Computed values

compound & space group & case & theory & density of states within about 0.4 eV of the Fermi energy [states/eV per atom] \\
\hline
Pd₄Pt₅IrSi₅ & C2, monoclinic & distant dopant pair & HSEsol & 0.249 \\
V3Ir2 & Fmmm & - & DFT-PBEsol & 0.885 \\
AuPd₄W & Pmmm, orthorhombic & Li_Pd (next to 4 Au, 7 Pd and 1 W), 1/24 substitution & DFT-PBEsol & 0.580 \\
InHf₂Te₄ & P2/m, monoclinic & Nb_Hf (site 1 of 2), 1/8 substitution & DFT-HSE06 & 0.261 \\